Task: estimate the RPBE//rev-vdW-DF2 result for SiI2(ads) → SiI(ads) + I(ads) on TiSi(210) (Si termination, b < c < a setting) (remark: the top lies below the separated reactants or products).
Answer: transition-state energy relative to the gas-phase reactant -1.68 eV

Q: What does optB88-vdW//rev-vdW-DF2 give for the decomposition of surface-bound MoF5 to surface-bound MoF4 and F on Mo(110) with 23.2 coadsorbed B atoms per nm² (1.12 nm² surface supercell) (remark: the same calculation in rev-vdW-DF2 missed its lab check on clean surfaces' barriers; the saddle has no imaginary mode on a rigid slab)?
A: The transition-state energy relative to the gas-phase reactant is -2.12 eV and the ΔETS relative to the clean surface (gas-phase reference for both) is 1.87 eV.

Q: What does optB88-vdW//rev-vdW-DF2 give for the reaction Cu(hfac)2* → Cu(CF3C(O)CC(CF3)O)(hfac)* + H* on Al-terminated θ-CuAl2(001) precovered with 0.5 hfac per nm² (1.83 nm² cell, hfac: hexafluoroacetylacetonate) (remark: the same calculation in rev-vdW-DF2 missed its lab check on clean surfaces' barriers; the surface itself rearranges)?
A: The transition-state energy relative to the gas-phase reactant is -3.86 eV and the ΔETS relative to the clean surface (gas-phase reference for both) is 0.60 eV.

Q: What does r²SCAN+rVV10//rev-vdW-DF2 give for AlH2F* ⟶ AlHF* + H* at the Al-terminated (110) facet of γ-phase TiAl (remark: the same calculation in rev-vdW-DF2 missed its lab check; the slab's lower magnetic state isn't used)?
A: The transition-state energy relative to the gas-phase reactant is -2.12 eV.

Task: estimate the rev-vdW-DF2 result for AlCl2I* → AlClI* + Cl* on Al/Rh-terminated RhAl(110) (remark: this method missed its lab check; the saddle has no imaginary mode on a rigid slab; the top lies below the separated reactants or products).
Answer: transition-state energy relative to the gas-phase reactant -2.38 eV

Q: What does RPBE//rev-vdW-DF2 give for Si2H6* → SiH3SiH2* + H* on the Si-terminated (10-11) surface of hexagonal MoSi2 (remark: the saddle is mainly another motion than the bond's breaking)?
A: The transition-state energy relative to the gas-phase reactant is 0.59 eV.

Q: What does RPBE//rev-vdW-DF2 give for the reaction Ru(C6H6)(chd)* → Ru(cyclo[CH2CHCHCHCHCH])(C6H6)* + H* on Ru(0001) precovered with 1.3 chd per nm² (1.59 nm² cell, chd: 1,3-cyclohexadiene) (remark: the search may have missed a lower arrangement of the layer; any barrier to entering the layer is left out)?
A: The transition-state energy relative to the gas-phase reactant is 1.45 eV.

Task: estimate the RPBE//rev-vdW-DF2 result for breakdown of RhH(PF3)4* into RhH(PF3)3* and PF3* on an Rh(111) surface carrying a preadsorbed P layer of 5.1 atoms per nm² (1.57 nm² surface supercell).
Answer: transition-state energy relative to the gas-phase reactant 1.50 eV

Task: estimate the optB88-vdW//rev-vdW-DF2 result for scission of chemisorbed Si3H8 into adsorbed SiH3SiHSiH3 and adsorbed H on CsCl-type RuSi(110) with Ru/Si termination (remark: the same calculation in rev-vdW-DF2 missed its lab check; the surface itself rearranges; it probably has a faster way to split).
Answer: transition-state energy relative to the gas-phase reactant -2.88 eV

Task: estimate the r²SCAN+rVV10//rev-vdW-DF2 result for the reaction CH3Cl* → CH3* + Cl* on Sc/Si-terminated ScSi(010) (axes c < a < b) (remark: the same calculation in rev-vdW-DF2 missed its lab check).
Answer: transition-state energy relative to the gas-phase reactant -0.50 eV

Q: What does RPBE//rev-vdW-DF2 give for dissociation of adsorbed SiClI3 into SiClI2* and I* on Si-terminated TaSi2(10-12)?
A: The transition-state energy relative to the gas-phase reactant is 0.56 eV.

Task: estimate the RPBE//rev-vdW-DF2 result for dissociation of adsorbed SiHI3 into SiI3* and H* on Si-terminated NbSi2(10-12) (remark: the path may rise further; only an estimate, as no saddle converged).
Answer: transition-state energy relative to the gas-phase reactant 0.20 eV

Q: What does RPBE//rev-vdW-DF2 give for the reaction SiCl2F2(a) → SiClF2(a) + Cl(a) on RhSi(011) in the MnP structure with Si termination (axes b < a < c)?
A: The transition-state energy relative to the gas-phase reactant is 1.25 eV.

Q: What does RPBE//rev-vdW-DF2 give for SiH3CH3_ads → SiH2CH3_ads + H_ads on silicon-terminated TiSi2(111) with the C54 structure (remark: only an estimate, as no saddle converged)?
A: The transition-state energy relative to the gas-phase reactant is 0.29 eV.

Q: What does r²SCAN+rVV10//rev-vdW-DF2 give for the reaction CO2* → CO* + O* on Si-terminated CoSi2(111) precovered with 3.6 CO per nm² (1.12 nm² cell) (remark: the same calculation in rev-vdW-DF2 missed its lab check on clean surfaces' barriers; any barrier to entering the layer is left out)?
A: The transition-state energy relative to the gas-phase reactant is -0.19 eV.

Q: What does optB88-vdW//rev-vdW-DF2 give for dissociation of adsorbed AlH2(N(CH3)2) into adsorbed AlH(N(CH3)2) and an adsorbed H atom on the Al/Ir-terminated (110) surface of IrAl (remark: the same calculation in rev-vdW-DF2 missed its lab check)?
A: The transition-state energy relative to the gas-phase reactant is -3.32 eV.

Task: estimate the RPBE//rev-vdW-DF2 result for the cleavage of the N,N'-dimethylacetamidinate ligand from adsorbed AlH2(Me-amd) on Al/Sc-terminated Al3Sc(111) (both fragments remaining adsorbed) (Me-amd: N,N'-dimethylacetamidinate) (remark: DFT didn't follow the whole path; the top lies below the separated reactants or products).
Answer: transition-state energy relative to the gas-phase reactant 0.07 eV

Task: estimate the RPBE//rev-vdW-DF2 result for the reaction RuO4* → RuO3* + O* on Al-terminated RuAl(100) precovered with 6.5 CH3 per nm² (1.07 nm² surface supercell) (remark: the barrier may be too high, as the path starts above the reactants' lowest state; the saddle has no imaginary mode on a rigid slab; the layer rearranges into a higher form than its reference, and a lower one may exist).
Answer: transition-state energy relative to the gas-phase reactant -2.44 eV and ΔETS relative to the clean surface (gas-phase reference for both) 3.07 eV

Q: What does RPBE//rev-vdW-DF2 give for NCCHO* → CHCN* + O* on Cu(111)?
A: The transition-state energy relative to the gas-phase reactant is 1.72 eV.

Q: What does r²SCAN+rVV10//rev-vdW-DF2 give for the reaction NH3* → NH2* + H* on Ir(111) precovered with 1.9 acac per nm² (1.61 nm² cell, acac: acetylacetonate) (remark: the same calculation in rev-vdW-DF2 missed its lab check on clean surfaces' barriers; any barrier to entering the layer is left out)?
A: The transition-state energy relative to the gas-phase reactant is -0.16 eV.

Task: estimate the rev-vdW-DF2 result for SiI4* → SiI3* + I* on Co/Si-terminated CoSi(100) (remark: this method missed its lab check; further bonds break past the saddle).
Answer: transition-state energy relative to the gas-phase reactant -3.46 eV

Task: estimate the optB88-vdW//rev-vdW-DF2 result for the reaction Ni(CO)4* → Ni(CO)3* + CO* on Al/Ni-terminated NiAl(110) precovered with 4.3 CO per nm² (0.94 nm² surface supercell) (remark: the same calculation in rev-vdW-DF2 missed its lab check on clean surfaces' barriers; any barrier to entering the layer is left out).
Answer: transition-state energy relative to the gas-phase reactant -0.39 eV

Task: estimate the RPBE//rev-vdW-DF2 result for the reaction Al(N(CH3)2)2(iPr-amd)* → Al(N(CH3)2)2* + iPr-amd* on Al/Co-terminated CoAl(110) (iPr-amd: N,N'-diisopropylacetamidinate).
Answer: transition-state energy relative to the gas-phase reactant 1.35 eV

Task: estimate the RPBE//rev-vdW-DF2 result for SiH2Cl2* → SiH2Cl* + Cl* on Ni(111) (remark: it probably has a faster way to split; only an estimate, as no saddle converged; a reactant or product has no intact minimum).
Answer: transition-state energy relative to the gas-phase reactant 0.59 eV